Calculated properties

As4O2SeS3 (No. 8); SOGGA; effective mass of electrons: 0.52 m_e